DFT results

## underdense amorphous InGaZnO4 of density 5.24 g/cm³, O atom (of a hydroxyl; neighbours In at 2.13 Å (which has 5 O), In at 2.19 Å (6 O); H at 0.987 Å; 0.99 Å from the defect) at interstitial H (charge +1; as a hydroxyl; nearest metals In at 2.6 Å, In at 2.6 Å, In at 2.9 Å, Ga at 3.1 Å and In at 3.1 Å), broadening = 1 eV, energy calibrated to expt. ZnO peak
r²SCAN with half a core hole results
remark: not checked against measurements; a learned potential made the glass
peak cross-section of the O K-edge absorption (1st of 2 peaks): 0.76 Mb
peak cross-section of the O K-edge absorption (2nd of 2 peaks): 1.65 Mb

## germanium (Ge), substitutional Te dopant, charge state +1, 1 unpaired electron, free-carrier scattering neglected, defect concentration 1 × 10²⁰ cm⁻³, T = 300 K, RTA
r²SCAN + T-matrix and Boltzmann transport results
remark: this method missed its lab check on dopants that give free carriers; leaves out scattering by the defect's spin or reorientation; sensitive to a small gap between the defect's levels
phonon frequency (below which 50% of the heat is carried): 1.1 THz
phonon mean free path (below which 50% of the heat is carried): 680 nm

## the reaction SiFCH3* → CH3* + SiF* on Si-terminated ZrSi2(021) (axes c < a < b)
rev-vdW-DF2 results
remark: not checked against measurements
reaction energy (each species adsorbed separately): -0.55 eV

## the reaction Rh(C2H4)2(acac)* → Rh(C2H4)2* + acac* on Rh(211) precovered with 11.2 B per nm², 1.78 nm² cell, acac: acetylacetonate
harmonic transition-state theory on RPBE//rev-vdW-DF2 results
remark: may be too fast, as any rise to the separated fragments isn't counted
log10 of the forward rate constant in s⁻¹ (200 °C): 10.5
log10 of the forward rate constant in s⁻¹ (300 °C): 11.0
log10 of the forward rate constant in s⁻¹ (400 °C): 11.3
log10 of the reaction probability per collision from the gas (300 °C): -10.4

## ordered AlSb0.125As0.875 (F-43m, No. 216), Er dopant on an Al site, site 16e of an ordered alloy, 4 As neighbours, ⟨d⟩ = 2.48 Å
HSE06 results
only stable charge: 0.00 e

## Tl-doped SiGe (F-43m, 3.7×10²⁰ cm⁻³, 1.56% of Si sites substituted), ordered alloy, periodic dopants in charge state q = 0, undoped lattice parameters from r2SCAN, w/o SOC
LAK on r²SCAN geometries results
remark: the same calculation in HSE06 missed its lab check; the mass is rough, as the band is strongly mixed
optical effective mass of the holes: 0.366 m_e
unscreened plasma energy: 1.18 eV

## vapor-phase ligand metathesis of TiHI3 with BH3 giving TiH2I2 and BH2I
PBE0-D3(BJ)//ωB97X-D3(BJ) results
remark: not checked against measurements
reaction enthalpy at 298 K: 115.8 kJ/mol

## α-quartz SiO2 (P3221), Zr on Si's site next to interstitial Li, net spin 0 μB at charge +1 and 1 μB at charge 0
HISS results
mass-weighted displacement ΔQ between the charge states (+1/0): 2.97 amu^½ Å
largest displacement of an atom between the charge states (+1/0): 0.25 Å